Task: estimate the HSE06 ΔSCF on r2SCAN+rVV10 geometries result for a C atom (in C4H10Al; bonded to 3 H and C; one of 2 alike) of the adsorbed product of the step O-H* + AlEt3 → O-AlEt2* + C2H6 on hydroxylated monoclinic ZrO2(001), with 7.5 bridging OH per nm² (coverage 0.93 per nm²) (remark: not checked against measurements; the product may have lower forms).
Answer: C 1s XPS chemical shift vs. C bonded to 3 H and one C in gaseous triethylaluminium -1.14 eV